formula	symmetry	system	method	remark	result
polar orthorhombic HfO2	Pca21, No. 29	substitutional Ca impurity at the Hf site	DFT-HSE06	the host's gap may be too narrow	(2−/0) level relative to the valence band maximum 1.10 eV; (2−/0) level's depth below the conduction band minimum 4.97 eV
beta-Si3N4	-	P–C defect pair (P_Si–C_N), charge -1, spin 1/2, on the N site with 3 Si at a mean 1.74 Å, about Cs symmetry, nucleus: N with 2 Si at 1.68 to 1.71 Å and 1 P at 1.82 Å, 1.82 Å from the atom with the most spin, mean of 2 alike	r2SCAN on HSE06 geometries	this charge is never the stable one; in a test radical the isotropic part was over 25% off the all-electron value	¹⁴N isotropic hyperfine coupling constant 100 MHz; b(¹⁴N) in A∥ = a + 2b 5.93 MHz
CH2(ads) → CH(ads) + H(ads) on tetragonal MoSi2(110) (Mo/Si termination)	-	-	rev-vdW-DF2	this method missed its lab check	activation energy (Ea) relative to the adsorbed reactant state 0.17 eV
amorphous indium gallium zinc oxide with an atomic ratio of In:Ga:Zn = 1:1:4	-	O atom (neighbours Ga at 1.83 Å (which has 4 O), Zn at 2.00 Å (4 O), Ga at 2.07 Å (5 O), Zn at 2.07 Å (5 O)), lower-energy rearrangement of defect-free quenched sample 2, with a broadening of 1 eV, photon energies calibrated to the peak measured for ZnO	r2SCAN with a full core hole	not checked against measurements; a learned potential made the glass	O K-edge XANES peak height (absolute cross section, peak 1 of 2) 1.24 Mb; oxygen K-edge photoabsorption cross section at peak 2 of 2 0.77 Mb
am-InGaZnO4	-	O atom (bonded to 1 In, 1 Ga and 1 Zn; to 1 In, 1 Ga and 2 Zn without the defect; 2.77 Å from the defect) at interstitial H (charge +1; as a hydroxyl; nearest metals Zn at 2.3 Å, Zn at 2.6 Å, Zn at 2.6 Å, Zn at 2.7 Å and Ga at 2.8 Å)	DFT-r2SCAN	such values missed their lab check; a learned potential made the glass	¹⁷O quadrupole coupling C_Q (eQV_zz/h) 3.95 MHz; quadrupolar asymmetry 0.56
free pair of neutral rubidium and silver atoms	-	lowest-energy state found, classical scattering from the repulsive branch, as a function of c.m. collision energy	scalar-relativistic LDA	not checked against measurements	transport cross-section σtr at E = 100 eV 4.75 Å²; transport cross-section σtr at E = 300 eV 3.05 Å²; transport cross-section σtr at E = 1000 eV 1.74 Å²; transport cross-section σtr at E = 3000 eV 0.908 Å²
Au2Y	I4/mmm, No. 139	-	DFT-r2SCAN	not checked against measurements	Sharvin conductance per unit area through the (001) plane 0.491 ×10¹⁵ S/m²; Sharvin conductance per unit area through the (100) plane 0.437 ×10¹⁵ S/m²; Sharvin conductance per unit area through the (110) plane 0.450 ×10¹⁵ S/m²; Sharvin conductance per unit area through the (101) plane 0.457 ×10¹⁵ S/m²; Sharvin conductance per unit area through the (111) plane 0.458 ×10¹⁵ S/m²; ballistic conductance per area, mean over all planes 0.471 ×10¹⁵ S/m²
the reaction NiF2* → NiF* + F* on Ni-terminated δ-Ni2Si(100) (axes b < a < c)	-	-	r2SCAN+rVV10//rev-vdW-DF2	the same calculation in rev-vdW-DF2 missed its lab check; a pose with a barely broken bond is lower; may include the slab's own magnetism; no saddle, as the path falls straight to the products; the top lies below the separated reactants or products	E_max(proposed path) − E(adsorbed reactant) -0.17 eV
Al(N(CH3)2)Cp adsorbed on Al-terminated Al3Ta(110)	-	-	rev-vdW-DF2	-	smallest bond length between Al of the adsorbate and Ta of the surface 2.63 Å; d_min(Al_ads-Al_surf) 2.73 Å; smallest bond length between N of the adsorbate and Al of the surface 2.04 Å; aluminum–nitrogen bond length in the adsorbate 1.97 Å; carbon–nitrogen bond length in the adsorbate 1.48 Å; r_max(Al–C), adsorbate-internal bonds 2.52 Å
In_ad on free-standing ML 2H-MoS2	-	-	DFT-HSE06	depends on the cell's size; not checked against measurements	formation energy in the neutral charge state (μ_In from bulk In) 1.24 eV
wurtzite GaN	P63mc	Ge on Ga's site next to interstitial N, charge 0, Cs symmetry	HSE06 at r2SCAN's lattice	-	N–N bond length at the defect 1.422 Å
rutile SnO2	P42/mnm	Mg on Sn's site, charge +1, spin 3/2, about Cs symmetry, nucleus: Sn with 6 O at 2.02 to 2.08 Å, 4.26 Å from the atom with the most spin, mean of 2 alike	DFT-HSE06	a lower, rearranged state exists; the ground state is unsure; the isotropic part lacks core polarization	a_iso(¹¹⁹Sn) 7.58 MHz; axial component b of the tin-119 hyperfine tensor (A∥ = A_iso + 2b) -0.16 MHz